DFT results

| Crystal | Symmetry | Case | Theory | Remark | ε(0) | expt. |
|---|---|---|---|---|---|---|
| ordered AlAs0.75Sb0.25 | #24 | - | GGA-PBEsol | doubtful | 12 | - |
| matlockite-type BaFBr | #129 | - | GGA-PBEsol | - | 9 | - |
| La2Ti2O7 | P21 | - | r2SCAN+D3(BJ) | - | 56 | static permittivity = 50 (ceramic) |
| NaLiTa2S4 | P-3m1 | - | r2SCAN+D3(BJ) | - | 12 | - |
| Zn2MgO3 | #156 | +2.4% axial strain along [11-20] at fixed cross-section | GGA-PBEsol | doubtful | 9 | - |
| ScCsTe2 | #194 | - | GGA-PBEsol | doubtful | 16 | - |
| CaNaP | #216 | - | DFT-LDA | - | 10 | - |
| ZnLiKTe2 | #119 | - | GGA-PBEsol | - | 13 | - |